Calculated properties

Mg₂Si₂SbPAs₂ in P1 by SevenNet-0 (machine-learned potential) (remark: without LO-TO splitting) -> highest optical phonon frequency at Γ 422 cm⁻¹
CoPtFe₅ in R3m by MACE-MPA-0 (machine-learned potential) (remark: without LO-TO splitting) -> highest optical phonon frequency at Γ 201 cm⁻¹
Pd₅Pt in P6̄2m by DFT-r2SCAN (remark: without LO-TO splitting) -> highest optical phonon frequency at Γ 210 cm⁻¹
Pb₂ZnTe₃ in Immm by DFT-PBEsol (remark: without LO-TO splitting) -> highest optical phonon frequency at Γ 121 cm⁻¹
Li2Pb2Se3 in C2/m by optB88-vdW (remark: without LO-TO splitting) -> highest optical phonon frequency at Γ 374 cm⁻¹
MgHf3Ir2NiIn2 in Amm2 by SevenNet-0 (machine-learned potential) (remark: doubtful: it relaxed to a cell whose proportions differ from the given one's by over 8%; without LO-TO splitting) -> highest optical phonon frequency at Γ 288 cm⁻¹
NaLiSn₂Cl₆ in R3 by MACE-MPA-0 (machine-learned potential) (remark: without LO-TO splitting) -> highest optical phonon frequency at Γ 248 cm⁻¹
Sn₂Pb₇Si in Cm by PET-OMAD-S (machine-learned potential) (remark: without LO-TO splitting) -> highest optical phonon frequency at Γ 264 cm⁻¹
ScLuZr₆ in P6̄m2 by PET-OMat-S (machine-learned potential) (remark: without LO-TO splitting) -> highest optical phonon frequency at Γ 182 cm⁻¹
NiAlSn in F-43m by MACE-MPA-0 (machine-learned potential) (remark: without LO-TO splitting) -> highest optical phonon frequency at Γ 232 cm⁻¹
CoZrNi2Si4 in Pmm2 by PET-OMat-S (machine-learned potential) (remark: doubtful: it relaxed to a cell whose proportions differ from the given one's by over 8%; without LO-TO splitting) -> highest optical phonon frequency at Γ 398 cm⁻¹
CrPt₂Sn in Fm3̄m by DFT-PBEsol (remark: not the ground state; without LO-TO splitting) -> highest optical phonon frequency at Γ 192 cm⁻¹
Mo₄IrPt₂Ni in Amm2 by MACE-MPA-0 (machine-learned potential) (remark: without LO-TO splitting) -> highest optical phonon frequency at Γ 166 cm⁻¹
RuNiCu9Al in P3m1 by PET-OMat-S (machine-learned potential) (remark: without LO-TO splitting) -> highest optical phonon frequency at Γ 291 cm⁻¹
BaTaP2 in R-3m by DFT-PBEsol (remark: without LO-TO splitting) -> highest optical phonon frequency at Γ 356 cm⁻¹
Ta₄FeCu₃ in P4/mmm by DFT-HSE06 (remark: without LO-TO splitting) -> highest optical phonon frequency at Γ 209 cm⁻¹
Pb₂Sn₂SeS₃ in Cmmm by MACE-MPA-0 (machine-learned potential) (remark: without LO-TO splitting) -> highest optical phonon frequency at Γ 219 cm⁻¹
SnGe11 in C222 by PET-OMat-S (machine-learned potential) (remark: without LO-TO splitting) -> highest optical phonon frequency at Γ 268 cm⁻¹
Ca₂AlTaO₆ in Fm3̄m by DFT-PBEsol (remark: without LO-TO splitting) -> highest optical phonon frequency at Γ 913 cm⁻¹
TaFe₂ in Fd3̄m by DFT-PBEsol (remark: without LO-TO splitting) -> highest optical phonon frequency at Γ 373 cm⁻¹
PbHgS₂ in P3m1 by PET-MAD-S 1.6 (machine-learned potential) (remark: without LO-TO splitting) -> highest optical phonon frequency at Γ 263 cm⁻¹
CaAg₂AlSe₄ in I222 by PET-OMat-S (machine-learned potential) (remark: without LO-TO splitting) -> highest optical phonon frequency at Γ 342 cm⁻¹
Sb₄MnSe₈ in R3̄m by PET-OMat-S (machine-learned potential) (remark: without LO-TO splitting) -> highest optical phonon frequency at Γ 209 cm⁻¹
CdIrSn₂ in Cmcm by PET-OMat-S (machine-learned potential) (remark: without LO-TO splitting) -> highest optical phonon frequency at Γ 174 cm⁻¹